Relaxed structures from a DFT study of the reaction AlMe2(OiPr) → AlMe(OiPr)* + Me* (dissociative adsorption) on bare Ge(100), with buckled dimers (p(2×2))

They can include metastable forms and reference structures, such as a clean host or a free molecule. Learned potentials proposed many of the starting structures, and made any amorphous part.

A slab (AlC5Ge56H29O), relaxed in r2SCAN+rVV10 with the first 32 atoms held:
92
Lattice="11.3135 0 0 0 11.3135 0 0 0 30" pbc="T T F"
H 3.683 0.842 6.007
H 9.322 0.855 6
H 4.815 1.974 6.007
H 10.459 1.992 6
H 0.855 3.665 6
H 6.498 3.683 6.007
H 1.992 4.802 6
H 7.63 4.815 6.007
H 3.665 6.511 6
H 9.34 6.498 6.007
H 4.802 7.649 6
H 10.472 7.63 6.007
H 0.842 9.34 6.007
H 6.511 9.322 6
H 1.974 10.472 6.007
H 7.649 10.459 6
Ge 2.828 0 6.938
Ge 8.485 0 6.938
Ge 0 2.828 6.938
Ge 5.657 2.828 6.938
Ge 2.828 5.657 6.938
Ge 8.485 5.657 6.938
Ge 0 8.485 6.938
Ge 5.657 8.485 6.938
Ge 1.414 1.414 8.352
Ge 7.071 1.414 8.352
Ge 4.243 4.243 8.352
Ge 9.899 4.243 8.352
Ge 1.414 7.071 8.352
Ge 7.071 7.071 8.352
Ge 4.243 9.899 8.352
Ge 9.899 9.899 8.352
Ge 11.307 0.006 9.762
Ge 8.52 2.793 9.761
Ge 2.787 2.87 9.759
Ge 0.012 5.649 9.755
Ge 5.648 5.666 9.764
Ge 2.876 8.437 9.762
Ge 8.444 8.527 9.759
Ge 5.664 11.302 9.755
Ge 4.226 1.431 11.076
Ge 7.088 4.225 11.096
Ge 9.882 7.088 11.075
Ge 1.441 9.873 11.083
Ge 9.915 1.399 11.252
Ge 1.398 4.271 11.255
Ge 4.266 7.049 11.274
Ge 7.043 9.915 11.256
Ge 2.831 0.002 12.466
Ge 5.623 2.841 12.462
Ge 8.471 5.691 12.461
Ge 11.311 8.483 12.465
Ge 0.004 2.831 12.701
Ge 2.831 5.648 12.732
Ge 5.666 8.484 12.733
Ge 8.483 11.311 12.7
Ge 1.561 1.452 14.046
Ge 7.051 1.525 14.02
Ge 9.789 4.265 14.018
Ge 9.863 9.753 14.046
Ge 4.219 4.076 14.056
Ge 7.238 7.095 14.058
Ge 1.448 7.228 14.064
Ge 4.086 9.867 14.064
Ge 0.68 10.635 14.821
Ge 4.92 0.697 14.864
Ge 10.62 6.394 14.866
Ge 6.237 5.077 15.06
Ge 8.014 3.302 15.424
Ge 3.239 2.399 15.668
Ge 8.916 8.076 15.669
Ge 2.363 8.952 15.665
H 3.54 5.949 16.457
H 5.379 7.774 16.469
O 6.107 5.197 16.992
C 3.789 5.736 17.501
C 5.583 7.517 17.513
H 3.584 4.684 17.7
H 6.635 7.713 17.72
Al 7.303 4.001 17.788
C 5.237 6.069 17.778
H 5.557 2.114 17.983
H 9.163 5.773 18.016
H 3.139 6.351 18.125
H 4.969 8.168 18.138
C 6.279 2.579 18.661
C 8.705 5.033 18.68
H 5.473 5.824 18.821
H 6.933 1.785 19.033
H 9.507 4.39 19.053
H 5.71 2.95 19.521
H 8.315 5.585 19.543

A slab (AlC5Ge56H29O), relaxed in r2SCAN+rVV10 with the first 32 atoms held:
92
Lattice="11.3135 0 0 0 11.3135 0 0 0 30" pbc="T T F"
H 3.683 0.842 6.007
H 9.322 0.855 6
H 4.815 1.974 6.007
H 10.459 1.992 6
H 0.855 3.665 6
H 6.498 3.683 6.007
H 1.992 4.802 6
H 7.63 4.815 6.007
H 3.665 6.511 6
H 9.34 6.498 6.007
H 4.802 7.649 6
H 10.472 7.63 6.007
H 0.842 9.34 6.007
H 6.511 9.322 6
H 1.974 10.472 6.007
H 7.649 10.459 6
Ge 2.828 0 6.938
Ge 8.485 0 6.938
Ge 0 2.828 6.938
Ge 5.657 2.828 6.938
Ge 2.828 5.657 6.938
Ge 8.485 5.657 6.938
Ge 0 8.485 6.938
Ge 5.657 8.485 6.938
Ge 1.414 1.414 8.352
Ge 7.071 1.414 8.352
Ge 4.243 4.243 8.352
Ge 9.899 4.243 8.352
Ge 1.414 7.071 8.352
Ge 7.071 7.071 8.352
Ge 4.243 9.899 8.352
Ge 9.899 9.899 8.352
Ge 5.65 0.001 9.765
Ge 11.307 0.011 9.76
Ge 8.531 2.794 9.761
Ge 2.784 2.866 9.765
Ge 0.012 5.628 9.754
Ge 5.652 5.67 9.761
Ge 2.882 8.443 9.752
Ge 8.438 8.529 9.758
Ge 4.204 1.432 11.111
Ge 7.101 4.237 11.089
Ge 9.888 7.081 11.055
Ge 1.47 9.897 11.068
Ge 9.921 1.403 11.258
Ge 1.383 4.242 11.271
Ge 4.264 7.05 11.26
Ge 7.038 9.925 11.254
Ge 0.029 8.471 12.38
Ge 2.791 0.03 12.523
Ge 5.666 2.84 12.462
Ge 8.486 5.695 12.484
Ge 8.468 0.017 12.692
Ge 2.817 5.655 12.7
Ge 5.619 8.524 12.724
Ge 0 2.802 12.758
Ge 9.952 9.768 13.874
Ge 4.188 4.089 14.039
Ge 1.45 7.24 14.014
Ge 1.513 1.38 14.14
Ge 7.069 1.556 14.054
Ge 9.711 4.184 14.067
Ge 7.156 7.111 14.063
Ge 4.035 9.854 14.096
Ge 4.927 0.679 14.845
Ge 10.669 6.29 14.797
Ge 6.308 4.959 14.858
Ge 0.537 10.622 15.171
Ge 9.021 8.048 15.4
Ge 3.267 2.395 15.659
Ge 7.991 3.265 15.671
Ge 2.359 8.865 15.714
H 7.6 11.162 16.57
H 0.314 2.083 16.738
O 10.853 10.763 16.853
H 9.958 1.904 17.317
Al 9.465 9.617 17.413
H 2.081 0.319 17.496
C 7.853 10.73 17.545
C 11.007 1.768 17.581
C 11.283 0.328 17.947
H 6.987 10.149 17.878
H 7.971 0.255 18.241
C 1.409 0.049 18.316
H 11.239 2.42 18.426
H 11.127 8.023 18.55
H 1.554 10.31 18.558
H 10.645 0.053 18.797
C 10.205 8.524 18.863
H 1.691 0.653 19.181
H 9.502 7.74 19.159
H 10.441 9.097 19.765

A slab (AlC5Ge56H29O), relaxed in r2SCAN+rVV10 with the first 32 atoms held:
92
Lattice="11.3135 0 0 0 11.3135 0 0 0 30" pbc="T T F"
H 3.683 0.842 6.007
H 9.322 0.855 6
H 4.815 1.974 6.007
H 10.459 1.992 6
H 0.855 3.665 6
H 6.498 3.683 6.007
H 1.992 4.802 6
H 7.63 4.815 6.007
H 3.665 6.511 6
H 9.34 6.498 6.007
H 4.802 7.649 6
H 10.472 7.63 6.007
H 0.842 9.34 6.007
H 6.511 9.322 6
H 1.974 10.472 6.007
H 7.649 10.459 6
Ge 2.828 0 6.938
Ge 8.485 0 6.938
Ge 0 2.828 6.938
Ge 5.657 2.828 6.938
Ge 2.828 5.657 6.938
Ge 8.485 5.657 6.938
Ge 0 8.485 6.938
Ge 5.657 8.485 6.938
Ge 1.414 1.414 8.352
Ge 7.071 1.414 8.352
Ge 4.243 4.243 8.352
Ge 9.899 4.243 8.352
Ge 1.414 7.071 8.352
Ge 7.071 7.071 8.352
Ge 4.243 9.899 8.352
Ge 9.899 9.899 8.352
Ge 11.309 0.005 9.763
Ge 8.52 2.794 9.761
Ge 2.787 2.872 9.754
Ge 0.012 5.651 9.755
Ge 5.646 5.668 9.766
Ge 2.875 8.439 9.767
Ge 8.441 8.526 9.754
Ge 5.662 11.3 9.755
Ge 4.222 1.434 11.07
Ge 7.086 4.226 11.096
Ge 9.878 7.09 11.071
Ge 1.44 9.873 11.094
Ge 9.917 1.398 11.25
Ge 1.412 4.28 11.251
Ge 4.264 7.05 11.281
Ge 7.034 9.901 11.251
Ge 2.829 0.013 12.472
Ge 5.615 2.844 12.456
Ge 8.467 5.697 12.459
Ge 11.3 8.481 12.47
Ge 0.018 2.84 12.681
Ge 2.838 5.651 12.749
Ge 8.474 11.297 12.679
Ge 5.661 8.477 12.752
Ge 1.567 1.483 14.048
Ge 7.041 1.502 13.984
Ge 9.807 4.27 13.986
Ge 9.843 9.757 14.042
Ge 4.24 4.083 14.076
Ge 7.235 7.079 14.083
Ge 1.441 7.234 14.072
Ge 4.078 9.875 14.075
Ge 0.652 10.672 14.789
Ge 4.919 0.701 14.884
Ge 10.616 6.392 14.882
Ge 6.303 5.012 15.077
Ge 8.07 3.237 15.366
Ge 2.31 9.002 15.645
Ge 3.241 2.421 15.69
Ge 8.907 8.085 15.683
H 4.515 6.94 16.1
O 6.216 5.066 17.025
H 3.629 5.785 17.119
C 4.352 6.606 17.129
H 6.374 6.991 17.746
H 3.92 7.444 17.677
Al 7.477 3.872 17.754
C 5.642 6.174 17.779
H 9.131 5.834 17.998
H 5.675 2.066 18.069
H 9.891 4.324 18.482
C 8.958 4.894 18.533
C 6.568 2.373 18.624
H 7.222 1.498 18.692
H 4.732 4.88 19.238
C 5.427 5.721 19.208
H 6.245 2.611 19.643
H 8.807 5.152 19.586
H 6.362 5.425 19.686
H 5.006 6.542 19.791

A slab (AlC5Ge56H29O), relaxed in r2SCAN+rVV10 with the first 32 atoms held:
92
Lattice="11.3135 0 0 0 11.3135 0 0 0 30" pbc="T T F"
H 3.683 0.842 6.007
H 9.322 0.855 6
H 4.815 1.974 6.007
H 10.459 1.992 6
H 0.855 3.665 6
H 6.498 3.683 6.007
H 1.992 4.802 6
H 7.63 4.815 6.007
H 3.665 6.511 6
H 9.34 6.498 6.007
H 4.802 7.648 6
H 10.472 7.63 6.007
H 0.842 9.34 6.007
H 6.511 9.322 6
H 1.974 10.472 6.007
H 7.648 10.459 6
Ge 2.828 0 6.938
Ge 8.485 0 6.938
Ge 0 2.828 6.938
Ge 5.657 2.828 6.938
Ge 2.828 5.657 6.938
Ge 8.485 5.657 6.938
Ge 0 8.485 6.938
Ge 5.657 8.485 6.938
Ge 1.414 1.414 8.352
Ge 7.071 1.414 8.352
Ge 4.243 4.243 8.352
Ge 9.899 4.243 8.352
Ge 1.414 7.071 8.352
Ge 7.071 7.071 8.352
Ge 4.243 9.899 8.352
Ge 9.899 9.899 8.352
Ge 11.306 0.007 9.763
Ge 8.522 2.793 9.762
Ge 2.786 2.87 9.756
Ge 0.01 5.65 9.753
Ge 5.647 5.667 9.764
Ge 2.875 8.441 9.762
Ge 8.442 8.529 9.757
Ge 5.665 11.3 9.753
Ge 4.221 1.426 11.069
Ge 7.086 4.223 11.094
Ge 9.879 7.088 11.072
Ge 1.439 9.874 11.088
Ge 9.915 1.399 11.256
Ge 1.395 4.27 11.251
Ge 4.266 7.055 11.272
Ge 7.045 9.917 11.257
Ge 2.826 0.007 12.471
Ge 5.62 2.832 12.452
Ge 8.467 5.694 12.458
Ge 11.304 8.483 12.466
Ge 0.005 2.832 12.704
Ge 2.824 5.652 12.719
Ge 5.666 8.491 12.734
Ge 8.482 11.312 12.706
Ge 7.055 1.535 14.022
Ge 4.214 4.082 14.03
Ge 9.792 4.274 14.012
Ge 1.565 1.461 14.06
Ge 7.233 7.099 14.059
Ge 1.452 7.231 14.06
Ge 9.865 9.755 14.054
Ge 4.093 9.879 14.068
Ge 0.69 10.633 14.833
Ge 4.925 0.712 14.879
Ge 10.622 6.402 14.868
Ge 6.246 5.053 15.011
Ge 8.027 3.31 15.43
Ge 3.244 2.43 15.675
Ge 8.911 8.076 15.679
Ge 2.378 8.943 15.662
H 4.14 6.049 16.699
H 5.88 7.815 16.775
O 5.962 5.137 16.919
C 4.924 6.005 17.467
C 5.493 7.387 17.702
Al 7.181 4 17.776
H 5.45 2.091 17.971
H 8.89 5.906 18.114
H 4.714 8.051 18.08
H 6.308 7.346 18.428
H 3.989 4.365 18.514
C 6.294 2.446 18.571
H 6.994 1.611 18.671
C 8.512 5.078 18.721
C 4.363 5.369 18.718
H 9.373 4.478 19.029
H 3.54 5.976 19.099
H 5.125 5.312 19.501
H 5.906 2.66 19.572
H 8.092 5.518 19.633

A slab (AlC5Ge56H29O), relaxed in r2SCAN+rVV10 with the first 32 atoms held:
92
Lattice="11.3135 0 0 0 11.3135 0 0 0 30" pbc="T T F"
H 3.683 0.842 6.007
H 9.322 0.855 6
H 4.815 1.974 6.007
H 10.459 1.992 6
H 0.855 3.665 6
H 6.498 3.683 6.007
H 1.992 4.802 6
H 7.63 4.815 6.007
H 3.665 6.511 6
H 9.34 6.498 6.007
H 4.802 7.649 6
H 10.472 7.63 6.007
H 0.842 9.34 6.007
H 6.511 9.322 6
H 1.974 10.472 6.007
H 7.649 10.459 6
Ge 2.828 0 6.938
Ge 8.485 0 6.938
Ge 0 2.828 6.938
Ge 5.657 2.828 6.938
Ge 2.828 5.657 6.938
Ge 8.485 5.657 6.938
Ge 0 8.485 6.938
Ge 5.657 8.485 6.938
Ge 1.414 1.414 8.352
Ge 7.071 1.414 8.352
Ge 4.243 4.243 8.352
Ge 9.899 4.243 8.352
Ge 1.414 7.071 8.352
Ge 7.071 7.071 8.352
Ge 4.243 9.899 8.352
Ge 9.899 9.899 8.352
Ge 11.306 0.013 9.757
Ge 8.522 2.8 9.761
Ge 2.786 2.865 9.765
Ge 0.017 5.629 9.756
Ge 5.645 5.67 9.756
Ge 2.873 8.449 9.764
Ge 8.45 8.52 9.757
Ge 5.654 11.311 9.761
Ge 4.206 1.424 11.105
Ge 7.086 4.241 11.085
Ge 9.881 7.066 11.066
Ge 1.438 9.894 11.083
Ge 7.046 9.916 11.241
Ge 9.933 1.417 11.251
Ge 1.396 4.246 11.275
Ge 4.267 7.048 11.266
Ge 0.067 8.404 12.405
Ge 2.803 0.013 12.512
Ge 5.663 2.828 12.457
Ge 8.502 5.641 12.47
Ge 8.476 0.018 12.667
Ge 2.824 5.662 12.719
Ge 5.646 8.514 12.723
Ge 11.305 2.826 12.757
Ge 9.968 9.752 13.861
Ge 7.092 1.561 14.047
Ge 4.209 4.086 14.045
Ge 7.189 7.073 14.042
Ge 1.421 7.208 14.044
Ge 1.547 1.418 14.11
Ge 9.756 4.267 14.051
Ge 4.064 9.855 14.088
Ge 4.951 0.687 14.844
Ge 6.35 4.927 14.855
Ge 0.646 10.619 15.087
Ge 10.894 6.098 15.228
Ge 9.096 7.843 15.421
Ge 8.059 3.273 15.625
Ge 3.286 2.393 15.665
Ge 2.403 8.838 15.69
Al 9.221 10.028 16.462
O 10.833 10.747 16.798
H 0.39 2.008 16.941
H 6.793 10.604 16.877
H 0.862 4.842 17.027
C 0.07 5.592 17.071
H 7.779 0.723 17.234
C 7.735 10.947 17.313
H 9.985 1.909 17.378
H 10.518 5.172 17.583
H 0.435 6.463 17.616
H 1.994 0.179 17.691
C 10.999 1.683 17.711
C 11.175 0.208 17.995
H 7.706 10.684 18.377
C 1.263 11.168 18.437
H 11.201 2.263 18.614
H 1.376 10.095 18.588
H 10.455 11.202 18.758
H 1.492 0.372 19.37

A slab (AlC5Ge56H29O), relaxed in r2SCAN+rVV10 with the first 32 atoms held:
92
Lattice="11.3135 0 0 0 11.3135 0 0 0 30" pbc="T T F"
H 3.683 0.842 6.007
H 9.322 0.855 6
H 4.815 1.974 6.007
H 10.459 1.992 6
H 0.855 3.665 6
H 6.498 3.683 6.007
H 1.992 4.802 6
H 7.63 4.815 6.007
H 3.665 6.511 6
H 9.34 6.498 6.007
H 4.802 7.649 6
H 10.472 7.63 6.007
H 0.842 9.34 6.007
H 6.511 9.322 6
H 1.974 10.472 6.007
H 7.649 10.459 6
Ge 2.828 0 6.938
Ge 8.485 0 6.938
Ge 0 2.828 6.938
Ge 5.657 2.828 6.938
Ge 2.828 5.657 6.938
Ge 8.485 5.657 6.938
Ge 0 8.485 6.938
Ge 5.657 8.485 6.938
Ge 1.414 1.414 8.352
Ge 7.071 1.414 8.352
Ge 4.243 4.243 8.352
Ge 9.899 4.243 8.352
Ge 1.414 7.071 8.352
Ge 7.071 7.071 8.352
Ge 4.243 9.899 8.352
Ge 9.899 9.899 8.352
Ge 5.659 0.004 9.759
Ge 11.3 0.012 9.757
Ge 8.522 2.783 9.765
Ge 2.79 2.87 9.765
Ge 0.03 5.639 9.754
Ge 5.644 5.665 9.757
Ge 2.856 8.45 9.763
Ge 8.45 8.521 9.757
Ge 4.23 1.448 11.103
Ge 7.078 4.22 11.083
Ge 9.91 7.091 11.062
Ge 1.414 9.886 11.091
Ge 4.24 7.039 11.25
Ge 7.055 9.928 11.239
Ge 9.923 1.39 11.269
Ge 1.405 4.258 11.277
Ge 8.575 5.591 12.399
Ge 5.64 2.852 12.504
Ge 0.014 8.47 12.475
Ge 2.827 11.31 12.462
Ge 8.459 0.009 12.726
Ge 11.307 2.829 12.729
Ge 5.638 8.502 12.662
Ge 2.827 5.665 12.751
Ge 7.232 7.023 13.845
Ge 1.388 7.209 14.05
Ge 4.091 9.876 14.049
Ge 1.575 1.448 14.06
Ge 7.108 1.59 14.083
Ge 4.234 4.112 14.1
Ge 9.756 4.235 14.051
Ge 9.901 9.78 14.053
Ge 4.964 0.707 14.846
Ge 0.74 10.612 14.867
Ge 6.358 5.019 15.024
Ge 10.869 6.076 15.231
Ge 9.122 7.869 15.43
Ge 2.393 8.894 15.634
Ge 3.274 2.386 15.675
Ge 8.101 3.265 15.683
Al 6.933 7.714 16.47
O 6.225 6.083 16.745
H 6.343 10.149 16.774
H 3.629 5.593 16.909
H 0.809 4.792 17.031
C 0.067 5.591 17.075
H 4.929 9.174 17.223
C 6.019 9.229 17.272
H 10.509 5.239 17.626
H 0.499 6.457 17.578
H 5.651 4.407 17.754
C 5.545 5.49 17.893
C 4.083 5.878 17.86
H 3.963 6.955 17.993
H 6.311 9.321 18.324
H 3.542 5.365 18.657
H 7.315 5.633 19.116
C 6.261 5.911 19.157
H 6.177 6.991 19.307
H 5.811 5.422 20.022

A slab (AlC5Ge56H29O), relaxed in r2SCAN+rVV10 with the first 32 atoms held:
92
Lattice="11.3135 0 0 0 11.3135 0 0 0 30" pbc="T T F"
H 3.683 0.842 6.007
H 9.322 0.855 6
H 4.815 1.974 6.007
H 10.459 1.992 6
H 0.855 3.665 6
H 6.498 3.683 6.007
H 1.992 4.802 6
H 7.63 4.815 6.007
H 3.665 6.511 6
H 9.34 6.498 6.007
H 4.802 7.649 6
H 10.472 7.63 6.007
H 0.842 9.34 6.007
H 6.511 9.322 6
H 1.974 10.472 6.007
H 7.649 10.459 6
Ge 2.828 0 6.938
Ge 8.485 0 6.938
Ge 0 2.828 6.938
Ge 5.657 2.828 6.938
Ge 2.828 5.657 6.938
Ge 8.485 5.657 6.938
Ge 0 8.485 6.938
Ge 5.657 8.485 6.938
Ge 1.414 1.414 8.352
Ge 7.071 1.414 8.352
Ge 4.243 4.243 8.352
Ge 9.899 4.243 8.352
Ge 1.414 7.071 8.352
Ge 7.071 7.071 8.352
Ge 4.243 9.899 8.352
Ge 9.899 9.899 8.352
Ge 5.659 0.005 9.763
Ge 11.299 0.013 9.755
Ge 8.52 2.786 9.764
Ge 2.791 2.87 9.766
Ge 0.029 5.638 9.756
Ge 5.643 5.664 9.756
Ge 2.86 8.445 9.757
Ge 8.45 8.521 9.757
Ge 4.233 1.454 11.11
Ge 7.074 4.219 11.085
Ge 9.903 7.087 11.065
Ge 1.418 9.882 11.076
Ge 4.24 7.036 11.25
Ge 7.055 9.927 11.242
Ge 9.92 1.393 11.263
Ge 1.408 4.259 11.278
Ge 8.565 5.59 12.407
Ge 5.638 2.865 12.521
Ge 0.022 8.466 12.459
Ge 2.827 11.301 12.452
Ge 8.459 0.015 12.723
Ge 11.302 2.832 12.723
Ge 5.638 8.496 12.663
Ge 2.831 5.662 12.756
Ge 7.221 7.014 13.859
Ge 1.568 1.438 14.04
Ge 1.39 7.211 14.044
Ge 9.914 9.786 14.027
Ge 4.091 9.871 14.045
Ge 7.111 1.594 14.089
Ge 4.235 4.121 14.127
Ge 9.756 4.238 14.052
Ge 4.963 0.704 14.833
Ge 0.745 10.607 14.863
Ge 6.352 5.03 15.096
Ge 10.87 6.081 15.226
Ge 9.148 7.894 15.414
Ge 2.4 8.884 15.638
Ge 3.255 2.361 15.656
Ge 8.118 3.256 15.696
Al 6.959 7.815 16.426
O 6.244 6.206 16.784
H 6.412 10.246 16.886
H 0.811 4.809 17.033
C 0.048 5.588 17.072
H 4.964 9.263 17.204
C 6.053 9.297 17.295
H 3.993 4.955 17.446
H 5.319 3.789 17.622
H 10.488 5.204 17.599
H 0.444 6.456 17.598
C 4.856 4.68 18.054
C 5.848 5.812 18.136
H 6.304 9.297 18.361
H 7.595 4.608 18.491
H 5.358 6.696 18.561
C 7.089 5.468 18.934
H 7.791 6.307 18.959
H 4.502 4.42 19.053
H 6.819 5.225 19.963

A slab (AlC5Ge56H29O), relaxed in r2SCAN+rVV10 with the first 32 atoms held:
92
Lattice="11.3135 0 0 0 11.3135 0 0 0 30" pbc="T T F"
H 3.683 0.842 6.007
H 9.322 0.855 6
H 4.815 1.974 6.007
H 10.459 1.992 6
H 0.855 3.665 6
H 6.498 3.683 6.007
H 1.992 4.802 6
H 7.63 4.815 6.007
H 3.665 6.511 6
H 9.34 6.498 6.007
H 4.802 7.648 6
H 10.472 7.63 6.007
H 0.842 9.34 6.007
H 6.511 9.322 6
H 1.974 10.472 6.007
H 7.648 10.459 6
Ge 2.828 0 6.938
Ge 8.485 0 6.938
Ge 0 2.828 6.938
Ge 5.657 2.828 6.938
Ge 2.828 5.657 6.938
Ge 8.485 5.657 6.938
Ge 0 8.485 6.938
Ge 5.657 8.485 6.938
Ge 1.414 1.414 8.352
Ge 7.071 1.414 8.352
Ge 4.243 4.243 8.352
Ge 9.899 4.243 8.352
Ge 1.414 7.071 8.352
Ge 7.071 7.071 8.352
Ge 4.243 9.899 8.352
Ge 9.899 9.899 8.352
Ge 5.659 0.004 9.759
Ge 11.3 0.012 9.757
Ge 8.523 2.783 9.765
Ge 2.79 2.871 9.764
Ge 0.029 5.639 9.753
Ge 5.644 5.665 9.756
Ge 2.857 8.449 9.762
Ge 8.45 8.521 9.756
Ge 4.229 1.45 11.101
Ge 7.078 4.219 11.083
Ge 9.907 7.089 11.061
Ge 1.414 9.884 11.089
Ge 4.241 7.04 11.249
Ge 7.055 9.928 11.239
Ge 9.923 1.389 11.268
Ge 1.406 4.259 11.275
Ge 8.572 5.592 12.399
Ge 5.637 2.855 12.504
Ge 0.012 8.466 12.472
Ge 2.826 11.31 12.462
Ge 8.459 0.007 12.726
Ge 11.306 2.831 12.726
Ge 2.828 5.665 12.75
Ge 5.641 8.501 12.663
Ge 7.233 7.024 13.849
Ge 9.756 4.237 14.048
Ge 1.387 7.208 14.048
Ge 4.092 9.874 14.049
Ge 1.575 1.451 14.059
Ge 7.108 1.59 14.08
Ge 4.235 4.117 14.104
Ge 9.901 9.778 14.052
Ge 4.966 0.705 14.843
Ge 0.741 10.615 14.863
Ge 6.362 5.018 15.025
Ge 10.87 6.073 15.232
Ge 9.128 7.871 15.436
Ge 2.391 8.893 15.631
Ge 3.275 2.384 15.674
Ge 8.104 3.262 15.68
Al 6.937 7.715 16.474
O 6.238 6.08 16.746
H 6.39 10.15 16.86
H 0.828 4.788 17.018
H 3.639 5.664 16.992
C 0.068 5.57 17.07
H 4.927 9.191 17.167
C 6.012 9.217 17.289
H 10.514 5.185 17.608
H 0.475 6.434 17.596
H 5.649 4.394 17.729
C 5.583 5.475 17.902
C 4.133 5.906 17.935
H 4.05 6.982 18.104
H 6.231 9.249 18.362
H 3.605 5.385 18.736
H 7.402 5.522 19.057
C 6.36 5.834 19.149
H 6.321 6.911 19.333
H 5.928 5.335 20.017
